delafossite YCuO2 (R-3m), interstitial Fe by r2SCAN (remark: with one Cu atom pushed out of its site) -> lattice volume expansion due to a single iron interstitial 2.3 Å³
Sc3MoN4 (No. 13), Fe interstitial defect by r2SCAN -> lattice volume expansion due to a single iron interstitial 17.4 Å³, Δμ_tot of the cell upon incorporation of a single Fe atom 0.01 μ_B
MgZn4Te5 (P3m1), interstitial Fe by r2SCAN+rVV10 (remark: with one Zn atom pushed out of its site) -> lattice volume expansion due to a single iron interstitial 2.3 Å³